compound, symmetry, system, method, remark, result
O6 Sb2 Zn1, P4_2/mnm, "F_O, 8j site at (0.3, 0.3, 0.33)", r²SCAN with HSE06 band edges, -, (+/0) level relative to the valence band maximum 2.74 eV; (+/0) level's depth below the conduction band minimum 0.02 eV
Ga1 P1, -, V_Ga-Si_Ga associate, DFT (r2SCAN), Si_Ga–v_Ga can rearrange into a lower defect, (+/0) level relative to the valence band maximum -0.09 eV; (0/-) level relative to the valence band maximum 0.38 eV; (-/2-) level relative to the valence band maximum 0.65 eV
monoclinic ZrO2, P2_1/c, Al_Zr, r²SCAN with HSE06 band edges, -, (+/-) level relative to the valence band maximum 1.14 eV; (+/-) level's depth below the conduction band minimum 4.07 eV
Mg2TeSe, Cm, interstitial Mg, hybrid DFT (HSE06), further charges may be stable, (2+/+) level relative to the valence band maximum 2.32 eV; (2+/+) level's depth below the conduction band minimum 0.69 eV
ordered GeSe0.875S0.125, P-1, H_i, DD-RSH-CAM, -, (+/-) level relative to the valence band maximum 0.84 eV; (+/-) level's depth below the conduction band minimum 0.57 eV
Si, -, N_Si-Au_Si associate, DFT (r2SCAN), at or just beyond a band edge in HSE06, (-/2-) level relative to the valence band maximum 0.94 eV
Cd1 Ga1 P1 S1, R3m, In_Cd, r²SCAN with HSE06 band edges, -, (+/0) level relative to the valence band maximum 2.11 eV; (+/0) level's depth below the conduction band minimum 0.02 eV
chalcopyrite AgGaSe2, -, Co_Ga, hybrid DFT (HSE06), -, (0/-) level relative to the valence band maximum 0.05 eV; (0/-) level's depth below the conduction band minimum 1.35 eV
RbAgSe4, P212121, "Sb on Se's site, site 4a at 0.14 0.36 0.82", hybrid DFT (HSE06), -, (+/0) level relative to the valence band maximum 0.58 eV; (+/0) level's depth below the conduction band minimum 1.37 eV; (0/-) level relative to the valence band maximum 1.17 eV; (0/-) level's depth below the conduction band minimum 0.77 eV
Cd1 K1 Sb1, P4/nmm, K_i, r²SCAN+rVV10 with HSE06 band edges, -, (+/0) level relative to the valence band maximum 0.36 eV; (+/0) level's depth below the conduction band minimum 0.01 eV
Al1 N1, -, N_i-O_N associate, DFT (r2SCAN), O_N–N_i(-2) has rearranged away from the named sites, (0/2-) level relative to the valence band maximum 2.70 eV
Na2MgSi5O12, P2/c, "Ca on Na's site, site 2f at 0.5 0.46 0.25", r²SCAN with HSE06 band edges, further charges may be stable, (+/-) level relative to the valence band maximum 5.97 eV; (+/-) level's depth below the conduction band minimum 1.03 eV